DFT results

According to DFT (PBEsol), Be₂HgZnTeSe₃ (space group Cm, monoclinic) (-0.8% (001) biaxial strain) has an average volume per atom of 22.2 Å³/atom.
According to DFT (LDA), C8H6N2O2Se4 (space group P-1) has a reciprocal of the direction-averaged inverse hole effective mass of 0.445 m_0.